At the r2SCAN+rVV10 level, the reaction Ge2H6(g) + Cl* → GeH3* + GeH3Cl(g) (exchange with a surface group; the two bonds swap partners) at a surface Ge atom on chlorine-passivated germanium (111) surface (1.25 nm² cell) shows a product-state bond length of the newly formed Ge–Ge bond of 2.45 Å.